Computed values

Q: What does HISS give for a Ga dangling bond (backed by two As and one O) with added H near the interface of Al2O3 on Ga-terminated GaAs(001) (depth 0.5 Å in GaAs from interface 2, between its lower cation-terminated (001) face and Al2O3) (remark: one site in one model; a lower structure may be missing; not checked against measurements)?
A: The E_pass (vs. H2 molecules, E_F at GaAs midgap, exothermic if negative) is -0.84 eV.

Q: What does r2SCAN give for N on O's site with added H near the interface of amorphous HfO2 on amorphous InGaZn4O7 (6.7 Å into the amorphous InGaZn4O7 from interface 1) (remark: one site in one model; includes a wider rearrangement of the stack; not checked against measurements)?
A: The reaction energy for defect passivation using H2 molecules as source or sink of atoms, Fermi level at the middle of the amorphous InGaZn4O7 band gap (exothermic negative) is -1.86 eV.

Q: What does HISS give for an In vacancy with added H near the interface of amorphous HfO2 on amorphous In2O3 (3.0 Å into the amorphous In2O3 from interface 1) (remark: one site in one model; includes a wider rearrangement of the stack; not checked against measurements)?
A: The reaction energy for defect passivation using H2 molecules as source or sink of atoms, Fermi level at the middle of the amorphous In2O3 band gap (exothermic negative) is -2.44 eV.

Q: What does HISS give for a Si dangling bond (backed by two Si and one O) with added H near the interface of HfO2/nitrided SiO2 on Si(001) (0.4 Å deep in Si, interface 1, top SiO2/Si(001) interface) (remark: one site in one model; a lower structure may be missing; the same calculation in HSE06 missed its lab check)?
A: The ΔE_pass (molecular H2 reference, E_F at Si midgap, negative if exothermic) is -1.44 eV.

Q: What does HSE06 give for an O vacancy with added 2 H near the interface of amorphous HfO2 on amorphous InGaZnO4 (6.3 Å into the amorphous InGaZnO4 from interface 1) (remark: one site in one model; a nearby site is lower; a lower state of another sort isn't counted; a lower structure may be missing; the passivant doesn't stay bonded at the defect; includes a wider rearrangement of the stack; not checked against measurements)?
A: The reaction energy for defect passivation using H2 molecules as source or sink of atoms, Fermi level at the middle of the amorphous InGaZnO4 band gap (exothermic negative) is -3.52 eV.

Q: What does HISS give for an In vacancy with added 2 H near the interface of amorphous Al2O3 on amorphous In3GaZn2O8 (2.3 Å into the amorphous In3GaZn2O8 from interface 1) (remark: one site in one model; the defect moves or rebonds away from this site; not checked against measurements)?
A: The reaction energy for defect passivation using H2 molecules as source or sink of atoms, Fermi level at the middle of the amorphous In3GaZn2O8 band gap (exothermic negative) is -5.17 eV.

Task: estimate the HSE06 result for oxygen-vacancy–hydrogen complex near the interface of an amorphous Al2O3 film on amorphous InGaZnO4 (0.7 Å deep in a-InGaZnO4, measured from interface 2) (remark: one site in one model; a lower structure may be missing; the passivant doesn't stay bonded at the defect; an unsure charge correction; not checked against measurements).
Answer: reaction energy for defect passivation using H2 molecules as source or sink of atoms, Fermi level at the middle of the amorphous InGaZnO4 band gap (exothermic negative) -2.02 eV

Task: estimate the HSE06 result for an In vacancy with added 3 H near the interface of amorphous HfO2 on amorphous In3GaZn2O8 (3.2 Å into the amorphous In3GaZn2O8 from interface 1) (remark: one site in one model; not checked against measurements).
Answer: reaction energy for defect passivation using H2 molecules as source or sink of atoms, Fermi level at the middle of the amorphous In3GaZn2O8 band gap (exothermic negative) -6.48 eV